rhombohedral ScIr3Si7 (R-3c) was studied in r2SCAN, where its ΔHf equals -0.7 eV per atom.